Q: What does PBE+D3(BJ) give for Nb2Mo2SSe7 (P3m1) (+1% biaxial strain in the (0001) plane)?
A: The (0001) out-of-plane strain is -0.416 %.

Q: What does GGA-PBE give for Mo2ZrN3 (P-3m1) (+2% biaxial strain in the (0001) plane)?
A: The (0001) out-of-plane strain is -1.355 %.

Q: What does DFT-LDA give for HfNb2CN2 (P3m1) (+1.5% biaxial strain in the (0001) plane)?
A: The (0001) out-of-plane strain is -1.322 %.

Task: estimate the GGA-PBEsol result for Zn<sub>6</sub>S<sub>5</sub>Se (P3m1, No. 156) (+1.5% biaxial strain in the (0001) plane).
Answer: (0001) out-of-plane strain -0.939 %

Task: estimate the GGA-PBE result for Li2TaNbO6 (R-3) (+1% biaxial strain in the (0001) plane).
Answer: (0001) out-of-plane strain -0.694 %

Q: What does GGA-PBE give for hafnium molybdenum nitride (HfMoN<sub>2</sub>) (P-3m1, No. 164) (-3% biaxial strain in the (0001) plane)?
A: The (0001) out-of-plane strain is 1.483 %.

Q: What does GGA-PBE give for Ga3AlN3P (P3m1) (+1.5% biaxial strain in the (0001) plane)?
A: The (0001) out-of-plane strain is -0.721 %.

Task: estimate the PBE+D3(BJ) result for WMo<sub>3</sub>S<sub>3</sub>Se<sub>5</sub> (P3m1, No. 156) (-3% biaxial strain in the (0001) plane).
Answer: (0001) out-of-plane strain 1.160 %

Q: What does r²SCAN give for Mo<sub>6</sub>SbS<sub>8</sub> (R-3, No. 148) (+1.5% biaxial strain in the (0001) plane)?
A: The (0001) out-of-plane strain is -0.689 %.

Task: estimate the GGA-PBEsol result for titanium molybdenum nitride (TiMoN<sub>2</sub>) (P-6m2, No. 187) (+1% biaxial strain in the (0001) plane).
Answer: (0001) out-of-plane strain -0.369 %

Task: estimate the GGA-PBEsol result for lanthanum scandium aluminum oxide (La<sub>2</sub>ScAlO<sub>6</sub>) (R-3, No. 148) (-1.6% biaxial strain in the (0001) plane).
Answer: (0001) out-of-plane strain 1.202 %

Task: estimate the GGA-PBEsol result for indium scandium oxide (InScO<sub>3</sub>) (P6<sub>3</sub>/mmc, No. 194) (+1.5% biaxial strain in the (0001) plane).
Answer: (0001) out-of-plane strain -1.141 %

Task: estimate the GGA-PBEsol result for TiBi2AlO6 (R-3) (+1.2% biaxial strain in the (0001) plane).
Answer: (0001) out-of-plane strain -0.955 %

Q: What does rev-vdW-DF2 give for BN (P-6m2, No. 187) (+0.8% biaxial strain in the (0001) plane)?
A: The (0001) out-of-plane strain is 0.031 %.

Q: What does GGA-PBE give for indium gallium oxide (InGaO<sub>3</sub>) (R32, No. 155) (+1.2% biaxial strain in the (0001) plane)?
A: The (0001) out-of-plane strain is -1.019 %.

Task: estimate the GGA-PBEsol result for AlIn<sub>3</sub>NSb<sub>3</sub> (R3m, No. 160) (+1.2% biaxial strain in the (0001) plane).
Answer: (0001) out-of-plane strain -0.907 %

Q: What does r2SCAN+D3(BJ) give for tantalum tungsten molybdenum sulfide (TaWMoS<sub>6</sub>) (P3m1, No. 156) (-1.5% biaxial strain in the (0001) plane)?
A: The (0001) out-of-plane strain is 0.645 %.

Task: estimate the r²SCAN result for α-Ge<sub>3</sub>N<sub>4</sub> (-2% biaxial strain in the (0001) plane).
Answer: (0001) out-of-plane strain 1.340 %

Task: estimate the GGA-PBE result for CsTlPb2F6 (R3) (-1% biaxial strain in the (0001) plane).
Answer: (0001) out-of-plane strain 1.517 %

Task: estimate the GGA-PBE result for rubidium cadmium arsenide (RbCd<sub>4</sub>As<sub>3</sub>) (R-3m, No. 166) (-1% biaxial strain in the (0001) plane).
Answer: (0001) out-of-plane strain 0.714 %

Task: estimate the PBE+D3(BJ) result for 2H-WSe2 (P63/mmc) (+1.5% biaxial strain in the (0001) plane).
Answer: (0001) out-of-plane strain -0.561 %

Task: estimate the DFT-LDA result for GeS (R3m) (+0.75% biaxial strain in the (0001) plane).
Answer: (0001) out-of-plane strain -0.816 %

Task: estimate the DFT-LDA result for α-Sr<sub>3</sub>P<sub>2</sub>O<sub>8</sub> (R-3m, No. 166) (+1.6% biaxial strain in the (0001) plane).
Answer: (0001) out-of-plane strain -0.889 %

Q: What does GGA-PBE give for magnesium zinc oxide (MgZn<sub>5</sub>O<sub>6</sub>) (P3m1, No. 156) (-1% biaxial strain in the (0001) plane)?
A: The (0001) out-of-plane strain is 0.939 %.

Task: estimate the GGA-PBEsol result for α-quartz SiO<sub>2</sub> (P3<sub>2</sub>21, No. 154) (-2% biaxial strain in the (0001) plane).
Answer: (0001) out-of-plane strain 0.377 %

Task: estimate the r²SCAN result for sodium chromium selenide (NaCrSe<sub>2</sub>) (R-3m, No. 166) (+2% biaxial strain in the (0001) plane).
Answer: (0001) out-of-plane strain -1.492 %

Task: estimate the PBE+D3(BJ) result for GaS (R-3m) (+1.2% biaxial strain in the (0001) plane).
Answer: (0001) out-of-plane strain -0.689 %

Task: estimate the DFT-LDA result for scandium indium aluminum arsenide (ScInAl<sub>2</sub>As<sub>4</sub>) (P3m1, No. 156) (+1.5% biaxial strain in the (0001) plane).
Answer: (0001) out-of-plane strain -1.167 %

Task: estimate the GGA-PBEsol result for nickel cobalt oxide (NiCoO<sub>2</sub>) (R-3m, No. 166) (+2.25% biaxial strain in the (0001) plane).
Answer: (0001) out-of-plane strain -1.262 %

Task: estimate the GGA-PBE result for 6H-SiC (P6<sub>3</sub>mc, No. 186) (-0.8% biaxial strain in the (0001) plane).
Answer: (0001) out-of-plane strain 0.165 %

Task: estimate the DFT-LDA result for ordered ZnS<sub>0.5</sub>Se<sub>0.5</sub> (P3m1, No. 156) (-0.75% biaxial strain in the (0001) plane).
Answer: (0001) out-of-plane strain 0.482 %

Q: What does GGA-PBEsol give for HfNb<sub>4</sub>C<sub>2</sub>N<sub>3</sub> (R3m, No. 160) (+0.8% biaxial strain in the (0001) plane)?
A: The (0001) out-of-plane strain is -0.702 %.